DFT results

According to r²SCAN, cubic double perovskite MgO6Sr2Te in Fm-3m, #225 (remark: has imaginary modes) has a most imaginary phonon frequency of -106 cm^-1 and a highest lattice vibrational frequency of 805 cm^-1.

At the r²SCAN level, monoclinic Ag2CuF4 in C2/m, #12 (remark: has imaginary modes) shows a most imaginary phonon frequency of -79 cm^-1, a highest lattice vibrational frequency of 621 cm^-1 and a highest long-wavelength LO phonon frequency ω_LO of 621 cm^-1.

According to r²SCAN, cubic CaCu3O12Rh4 in Im-3, #204 (remark: has imaginary modes) has a most imaginary phonon frequency of -87 cm^-1.

According to r2SCAN+rVV10, orthorhombic AgLaS3Sr in Cmcm, #63 (remark: has imaginary modes) has a most imaginary phonon frequency of -33 cm^-1, a highest lattice vibrational frequency of 289 cm^-1 and a highest long-wavelength LO phonon frequency ω_LO of 289 cm^-1.

At the r²SCAN level, monoclinic AgBi2O6Ta in P2_1/c, #14 (remark: has imaginary modes) shows a most imaginary phonon frequency of -25 cm^-1 and a highest lattice vibrational frequency of 812 cm^-1.

According to r²SCAN, monoclinic La5O12Ti2 in C2/m, #12 (remark: has imaginary modes) has a most imaginary phonon frequency of -87 cm^-1.

At the r2SCAN+U level, monoclinic CrO9P3 in Cc, #9 (remark: has imaginary modes) shows a most imaginary phonon frequency of -21 cm^-1, a highest lattice vibrational frequency of 1336 cm^-1 and a highest long-wavelength LO phonon frequency ω_LO of 1336 cm^-1.

At the r2SCAN+rVV10 level, tetragonal Au2SrTe2 in I4_1/amd, #141 (remark: has imaginary modes) shows a most imaginary phonon frequency of -19 cm^-1, a highest lattice vibrational frequency of 209 cm^-1 and a highest long-wavelength LO phonon frequency ω_LO of 209 cm^-1.

According to r²SCAN, beta-K2SO4-type K2O4Se (remark: has imaginary modes) has a most imaginary phonon frequency of -22 cm^-1, a highest lattice vibrational frequency of 928 cm^-1 and a highest long-wavelength LO phonon frequency ω_LO of 928 cm^-1.

At the r2SCAN+rVV10 level, monoclinic Cl6PbRb2Sn in P2_1/c, #14 (remark: has imaginary modes) shows a most imaginary phonon frequency of -23 cm^-1 and a highest lattice vibrational frequency of 240 cm^-1.

At the r²SCAN level, triclinic Ba2CaO6Re in P-1, #2 (remark: has imaginary modes) shows a most imaginary phonon frequency of -261 cm^-1.

According to r²SCAN, YRuO4 in P21/c (remark: has imaginary modes) has a most imaginary phonon frequency of -20 cm^-1, a highest lattice vibrational frequency of 767 cm^-1 and a highest long-wavelength LO phonon frequency ω_LO of 767 cm^-1.

According to r²SCAN, cubic F6InNb in Fm-3m, #225 (remark: has imaginary modes) has a most imaginary phonon frequency of -31 cm^-1, a highest lattice vibrational frequency of 671 cm^-1 and a highest long-wavelength LO phonon frequency ω_LO of 671 cm^-1.

According to r²SCAN, triclinic Cu2HK3O14P4 in P-1, #2 (remark: has imaginary modes) has a most imaginary phonon frequency of -308 cm^-1, a highest lattice vibrational frequency of 1424 cm^-1 and a highest long-wavelength LO phonon frequency ω_LO of 1424 cm^-1.

At the r2SCAN+U level, monoclinic AlCoF5 in C2/m, #12 (remark: has imaginary modes) shows a most imaginary phonon frequency of -51 cm^-1, a highest lattice vibrational frequency of 819 cm^-1 and a highest long-wavelength LO phonon frequency ω_LO of 819 cm^-1.

According to r²SCAN, orthorhombic AgF5Sc in Immm, #71 (remark: has imaginary modes) has a most imaginary phonon frequency of -162 cm^-1, a highest lattice vibrational frequency of 652 cm^-1 and a highest long-wavelength LO phonon frequency ω_LO of 652 cm^-1.

According to r2SCAN+U, tetragonal Ba2F6Ni in I4/mmm, #139 (remark: has imaginary modes) has a most imaginary phonon frequency of -64 cm^-1, a highest lattice vibrational frequency of 520 cm^-1 and a highest long-wavelength LO phonon frequency ω_LO of 518 cm^-1.

According to r2SCAN+U, trigonal Fe2O9Sr3V in P-3m1, #164 (remark: has imaginary modes) has a most imaginary phonon frequency of -72 cm^-1.

At the r²SCAN level, CaBiRhO6 in P-31c (remark: has imaginary modes) shows a most imaginary phonon frequency of -13 cm^-1.

At the r²SCAN level, monoclinic Ag5F6Na in C2/m, #12 (remark: has imaginary modes) shows a most imaginary phonon frequency of -40 cm^-1, a highest lattice vibrational frequency of 349 cm^-1 and a highest long-wavelength LO phonon frequency ω_LO of 349 cm^-1.

At the r²SCAN level, rhombohedral Ba2InO6Pt in R-3m, #166 (remark: has imaginary modes) shows a most imaginary phonon frequency of -126 cm^-1.

At the r²SCAN level, orthorhombic BaLa2O10Ti3 in Cmcm, #63 (remark: has imaginary modes) shows a most imaginary phonon frequency of -95 cm^-1, a highest lattice vibrational frequency of 880 cm^-1 and a highest long-wavelength LO phonon frequency ω_LO of 880 cm^-1.

According to r²SCAN, Sr2PtScO6 in C2/m (remark: has imaginary modes) has a most imaginary phonon frequency of -46 cm^-1.

At the r2SCAN+rVV10 level, BaTeS2 in Imm2 (remark: has imaginary modes) shows a most imaginary phonon frequency of -14 cm^-1, a highest lattice vibrational frequency of 358 cm^-1 and a highest long-wavelength LO phonon frequency ω_LO of 358 cm^-1.